At the vdW-DF2 level, a neutral Va$_{\mathrm{Ni}}$ center in Co$_3$Ni intermetallic [P6$_3$/mmc] (24-site supercell, μ_Co at the Co-rich limit) (remark: doubtful: it includes the strain energy of another functional's geometry) shows a defect formation enthalpy ΔH$_f$ of 1.03 eV.
According to DFT-r2SCAN, S substituting for As in Sr5As3H [P63/mcm] (1 in 12) has a calculated widest DOS gap near the Fermi level E$_F$ of 1.187 eV and a calculated occupied-unoccupied gap of 0.000 eV.
At the DFT-r2SCAN level, the (110) surface of potassium nickel oxide (K$_2$NiO$_2$) [I4/mmm] (film thickness 8.3 Å) shows a highest spin moment of any atom of 1.331 μB.
According to mBEEF, the (010) surface of Sc$_3$NiCu$_2$ intermetallic [Cmmm] (film thickness 6.7 Å) (remark: doubtful: it includes the strain energy of another functional's geometry) has an E$_{surf}$ of 1.36 J/m2.
At the DFT-PBEsol level, a Ta$_{\mathrm{Y}}$ center in cubic Laves phase YCo$_2$ (substitution level 1/8) shows a D(E) averaged from about 0.4 eV below to about 0.4 eV above E$_F$ of 1.296 states/eV per atom, a spin polarization ratio near the Fermi energy of -28.16 % and a highest spin moment of any atom of 0.703 μB.
At the AM05 level, cobalt zirconium silicide (Co$_2$ZrSi$_2$) [I4/mmm] shows a D(E) averaged from about 0.4 eV below to about 0.4 eV above E$_F$ of 0.570 states/eV per atom.
At the MS0 level, Cd substituting for Zn in Ag2ZnSiO4 [Pc] (1 in 4) shows a calculated widest DOS gap near the Fermi level E$_F$ of 0.723 eV and a calculated occupied-unoccupied gap of 0.723 eV.
According to MACE-MPA-0 (machine-learned potential), BaFeTeO6 [P312] (remark: without LO-TO splitting) has a highest phonon wavenumber at q = 0 (without LO–TO splitting) of 607 cm^-1.
According to MS1, P substituting for S (site 3 of 3) in TeS [P1] (1 in 12) has a calculated widest DOS gap near the Fermi level E$_F$ of 0.548 eV and a calculated occupied-unoccupied gap of 0.000 eV.
At the AM05 level, Si substituting for C in Ni3C [R-3c] (1 in 8) shows a D(E) averaged from about 0.4 eV below to about 0.4 eV above E$_F$ of 0.633 states/eV per atom.
According to r²SCAN+rVV10, a Se$_{\mathrm{S}}$ center (3-fold site) in bismuth sulfide (Bi$_5$S$_8$) [F$\bar{4}$3m] (substitution level 1/16) (remark: doubtful: the cell's symmetry or starting geometry may have kept it from a lower structure) has a D(E) averaged from about 0.4 eV below to about 0.4 eV above E$_F$ of 0.312 states/eV per atom.
At the DFT-PBEsol level, ordered Ba$_{1.5}$Ca$_{0.5}$Mg(110) [P4/mmm] (film thickness 9.0 Å) shows a calculated electronic band gap of 0.00 eV.
According to DFT-HSE06, a neutral Ir$_{\mathrm{Al}}$ center (11-fold site) in HfIrAl$_5$ intermetallic [P4/mmm] (56-atom simulation cell) has a D(E) averaged from about 0.4 eV below to about 0.4 eV above E$_F$ of 0.245 states/eV per atom.
According to DFT-HSE06, the (100) surface of HfIr$_2$In intermetallic [I4/mmm] (film thickness 8.6 Å) has a calculated electronic band gap of 0.00 eV.
At the DFT-r2SCAN level, Rh substituting for Fe in FeSn2 [I4/mcm] (1 in 8) (remark: not the ground state) shows a lattice constant a of 6.620 Å, a lattice constant c of 5.342 Å, an average distance from the dopant site to its 10 nearest neighbors of 2.815 Å and a volumetric strain based on volume per atom of 0.950 %.
According to DFT-r2SCAN, the (11-20) surface of LiMgH3 [R-3] (9.9 Å film) has a calculated electronic band gap of 3.84 eV.
According to DFT-r2SCAN, a neutral Va$_{\mathrm{Bi}}$ center in strontium bismuth oxide (Sr$_2$Bi$_2$O$_5$) [P2$_1$/c] (36-atom simulation cell) has a net magnetic moment of the simulation cell (spin only) of 1 μB and a highest spin moment of any atom of 0.873 μB.
According to DFT-HSE06, Hg$_3$STe$_2$(010) [Imm2] (film thickness 6.7 Å) has a calculated direct gap E$_g$,dir of 1.526 eV.
According to PET-MAD-S 1.6+D3(BJ) (machine-learned potential), Ba3SrPt4Te4 [C2/m] has an E$_f$ of -1.27 eV atom⁻¹.
According to DFT-PBEsol, YAgTeS [Cmm2] has an E$_f$ of -1.13 eV atom⁻¹.
At the MACE-MPA-0+D3(BJ) (machine-learned potential) level, a Cd$_{\mathrm{Al}}$ center in beta-silver aluminate (substitution level 1/8) shows a substitutional energy of 6.33 eV.
At the vdW-DF3-opt2 level, the (001) surface of YGeBi [Cmcm] (12.4 Å film) shows an E$_{vac}$ − E$_F$ of 3.99 eV.
According to DFT-r2SCAN, a neutral Co$_{\mathrm{Ni}}$ center (next to 8 Al, 2 Co and 4 Rh) in Rh$_3$CoNi$_3$Al$_7$ intermetallic [P1] (28-atom simulation cell) has a D(E) averaged from about 0.4 eV below to about 0.4 eV above E$_F$ of 0.453 states/eV per atom.
According to HISS, Pb substituting for Sn in Ca2SnO4 [Pbam] (1 in 4) has a calculated widest DOS gap near the Fermi level E$_F$ of 4.558 eV and a calculated occupied-unoccupied gap of 4.558 eV. Measurements on undoped Ca2SnO4 (Pbam) find a band gap of 5.05 eV.
According to DFT-HSE06, HfSiC$_2$ [Pmc2$_1$] has an E$_f$ of -0.22 eV atom⁻¹.
At the DFT-HSE06 level, the (11$\bar{2}$0) surface of BaAuZnIn intermetallic [R3m] (film thickness 4.5 Å) (remark: doubtful: this k-mesh is coarse for a metal) shows a VBM depth below vacuum of 3.39 eV.
At the PBEsol+DMFT level, a neutral Va$_{\mathrm{Pt}}$ center (site 1 of 5) in VMoPt$_{14}$ intermetallic [P4/mmm] (32-atom simulation cell) shows a largest lasting magnetic moment of any d shell in the paramagnetic regime of 0.595 μB and a largest instantaneous d-shell magnetic moment of 1.960 μB.
According to SevenNet-l3i5 (machine-learned potential), gold copper silicide (Au$_2$Cu$_8$Si) [C2/m] has a bulk modulus B of 141 GPa.
According to r²SCAN+rVV10, a neutral I vacancy (site 1 of 4) in CdI3 [C2] (32-atom cell) has a net magnetic moment of the simulation cell (spin only) of 1 μB and a highest spin moment of any atom of 0.207 μB.
At the vdW-DF3-opt2 level, Sn substituting for Al in La2PtAl [R3m] (1 in 8) (remark: doubtful: it includes the strain energy of another functional's geometry) shows a substitutional energy of -0.21 eV.
At the DFT-PBEsol level, an In$_{\mathrm{Zn}}$ center in palladium zinc oxide (Pd$_3$ZnO$_6$) [Cmmm] (substitution level 1/4) shows a calculated occupied-unoccupied gap of 0.000 eV.
At the DFT (LDA) level, a neutral Va$_{\mathrm{Mg}}$ center in Mg$_2$Zr$_2$Ti intermetallic [I4/mmm] (pure-element reservoirs, 65-atom supercell) (remark: doubtful: it includes the strain energy of another functional's geometry) shows a defect formation enthalpy ΔH$_f$ of 1.42 eV.